DFT results

Hf₅S₈ (0001) (space group R3̄m), Hf termination above 4 S | r2SCAN | workfunction 2.81 eV
NiRh₄Al₃ (101) (space group P4/mmm), half a plane of Rh termination above NiAl | r2SCAN | workfunction 4.54 eV
Hf₂AlGe₃ (102) (space group Amm2), half a plane of Ge termination above Ge and Al | r2SCAN | workfunction 4.21 eV
Pd₂MnSn (100) (space group Fm3̄m), MnSn termination above 2 Pd | r2SCAN | workfunction 4.09 eV
CaIr₂Si₂ (101) (space group I4/mmm), half a plane of Ca termination above Ir | r2SCAN | workfunction 3.15 eV
MnPd₄ (110) (space group I4/m), half a plane of Pd termination above Pd, Pd and Pd | r2SCAN | workfunction 4.74 eV
NbMnGe (101̄0) (space group P6̄2m), half a plane of Mn termination above NbMnGe | r2SCAN | workfunction 4.08 eV
HoPtIn (0001) (space group P6̄2m), Pt₂In₃ termination above Ho₃Pt | r2SCAN | workfunction 4.10 eV
NiCu₂Zn (100) (space group P4/mmm), CuZn termination above NiCu | r2SCAN | workfunction 4.25 eV
Fe3Ge (space group Fm-3m), (111) surface, ending in half a plane of Fe over Fe and Fe | r2SCAN | workfunction 4.16 eV
SrHgPb (0001) (space group P6₃mc), Hg termination above Pb | r2SCAN | workfunction 4.14 eV
Cu₂AuGaTe₄ (101) (space group I4̄2m), Te termination above Cu, Te and Ga | r2SCAN+rVV10 | workfunction 5.42 eV
SrCaZnIn (111) (space group F4̄3m), Sr termination above In | r2SCAN | workfunction 2.30 eV
WNiP (101̄0) (space group P6̄2m), half a plane of WNiP termination above Ni | r2SCAN | workfunction 4.40 eV
Fe₆Ge₅ (110) (space group C2/m), 2 Ge termination above Fe | r2SCAN | workfunction 4.62 eV
Cu₂SiO₃ (051) (space group Imm2), half a plane of O termination above Cu | r2SCAN | workfunction 6.04 eV